Calculated properties

HISS gives orthorhombic MnMo2Ta [Immm] (remark: without LO-TO splitting) a highest phonon wavenumber at q = 0 (without LO–TO splitting) of 308 1/cm.
PBEsol gives Rh2In3 [P-3m1] (at 16 GPa) (remark: without LO-TO splitting) a highest phonon wavenumber at q = 0 (without LO–TO splitting) of 247 1/cm.
r2SCAN predicts that orthorhombic Hg2Cd5S6Se [Imm2] (under uniaxial strain of -2% in the [100] direction) (remark: without LO-TO splitting) has a highest phonon wavenumber at q = 0 (without LO–TO splitting) of 292 1/cm.
PET-MAD-S 1.6 (machine-learned potential) gives tetragonal RhRuYAs2 [I-4m2] (remark: without LO-TO splitting) a highest phonon wavenumber at q = 0 (without LO–TO splitting) of 264 1/cm.